Simulation summary

Sr2Ca2AsPBr2 [I4/mmm] / HSE06 (remark: doubtful: it includes the strain energy of another functional's geometry) / SrCaAsBr–SrCaPBr mixing energy (P4/mmm endmembers as reference) -0.251 meV per atom